Calculated properties

With PBEsol, we obtain for yttrium hypocarbide electride (space group R-3m, No. 166) (-1.5% biaxial strain in the (10-10) plane) a density of states within about 0.2 eV of the Fermi energy of 0.924 states/eV per atom, a ⟨v<sub>F</sub>⟩ of 2.287 10⁵ m/s, a strain energy per atom of 4.057 meV atom⁻¹ and an average in-plane stress (tensile positive) of -2.007 GPa. With HSE06, we obtain for PdTe2 (space group P-3m1) (+3% biaxial strain in the (10-10) plane) a density of states within about 0.2 eV of the Fermi energy of 0.368 states/eV per atom, a ⟨v<sub>F</sub>⟩ of 6.376 10⁵ m/s, a strain energy per atom of 12.79 meV atom⁻¹ and an average in-plane stress (tensile positive) of 2.561 GPa. Calculations on PtW<sub>8</sub> (space group I4/mmm, No. 139) (at 4 GPa) with PBEsol yield a density of states within about 0.2 eV of the Fermi energy of 0.806 states/eV per atom. Calculations on aluminium diboride (space group P6/mmm, No. 191) (-2% uniaxial strain along [1-100]) with r2SCAN yield a density of states within about 0.2 eV of the Fermi energy of 0.116 states/eV per atom, a strain energy per atom of 6.568 meV atom⁻¹ and a uniaxial stress σ (positive in tension) of -12.24 GPa. With WC, we obtain for NiAs-type MoN (space group P63/mmc) (+3.6% shear strain between [11-20] and [1-100]) a density of states within about 0.2 eV of the Fermi energy of 0.483 states/eV per atom and a ⟨v<sub>F</sub>⟩ of 6.757 10⁵ m/s. Calculations on Sn<sub>2</sub>MoS<sub>3</sub>Se<sub>3</sub> (space group R3, No. 146) with HSE06 yield a density of states within about 0.2 eV of the Fermi energy of 0.184 states/eV per atom. With HSE12s, we obtain for CoFe<sub>2</sub> (space group P-3m1, No. 164) (-2.4% biaxial strain in the (0001) plane) a density of states within about 0.2 eV of the Fermi energy of 0.340 states/eV per atom, a spin polarization ratio near the Fermi energy of -46.99 % and a max. atomic spin moment m<sub>s</sub> of 3.145 Bohr magnetons. Calculations on Mg<sub>3</sub>Co<sub>2</sub>Y (space group P6/mmm, No. 191) with optB86b-vdW yield a density of states within about 0.2 eV of the Fermi energy of 1.002 states/eV per atom, a spin polarization ratio near the Fermi energy of -51.44 % and a max. atomic spin moment m<sub>s</sub> of 0.768 Bohr magnetons.